First-principles data

PBEsol gives AlIn₃P₂AsSb (Cm, No. 8) an excess enthalpy over a mechanical mixture of Pm In₄P₂AsSb and Pm Al₄P₂AsSb of 8.229 meV per atom.